{"formula": "orthorhombic Co3Mo4RuW2", "sg": "Amm2, No. 38", "xc": "HSE", "remark": "doubtful: the cell and its end members may not have kept one structure", "energy of mixing from WMo2Co2 and WMo2Ru2 in the I4mm structure [meV/atom]": -49.42}